| Formula | Space group | Method | Result |
|---|---|---|---|
| β-Li3N | P63/mmc, hexagonal | DFT (r2SCAN) | calculated V(dE_g/dV) -0.05 eV; band gap pressure coefficient 0.7 meV per GPa; calculated volume deformation potential of the minimum direct band gap -0.39 eV |
| cubic AgI | Fm-3m, cubic | r²SCAN+rVV10 | calculated V(dE_g/dV) 2.90 eV; band gap pressure coefficient -67.1 meV per GPa; calculated volume deformation potential of the minimum direct band gap -4.44 eV |
| CsLaMgTe2S | Cmcm | DFT (r2SCAN) | calculated V(dE_g/dV) 2.83 eV; band gap pressure coefficient -158.2 meV per GPa; calculated volume deformation potential of the minimum direct band gap 1.40 eV |
| trigonal NaVTeO6 | P3, trigonal | DFT (r2SCAN) | calculated V(dE_g/dV) -0.05 eV; band gap pressure coefficient 1.2 meV per GPa; calculated volume deformation potential of the minimum direct band gap -0.44 eV |
| MgZn3Se4 | P-43m | DFT (r2SCAN) | calculated V(dE_g/dV) -4.18 eV; band gap pressure coefficient 68.9 meV per GPa; calculated volume deformation potential of the minimum direct band gap -4.18 eV |
| monoclinic BaAu2Se2 | C2/m, monoclinic | r²SCAN+rVV10 | calculated V(dE_g/dV) 2.99 eV; band gap pressure coefficient -59.9 meV per GPa; calculated volume deformation potential of the minimum direct band gap 2.99 eV |
| rhombohedral Pb2ScNbO6 | R3, rhombohedral | r²SCAN+rVV10 | calculated V(dE_g/dV) 4.60 eV; band gap pressure coefficient -39.2 meV per GPa |
| monoclinic ordered Rb0.875Li0.125C6Cl | Pm, monoclinic | r²SCAN+rVV10 | calculated V(dE_g/dV) 0.31 eV; band gap pressure coefficient -9.9 meV per GPa |
| trigonal KCu3S2 | P-3m1, trigonal | DFT (PBE) | calculated V(dE_g/dV) 2.30 eV; band gap pressure coefficient -155.0 meV per GPa; calculated volume deformation potential of the minimum direct band gap 1.30 eV |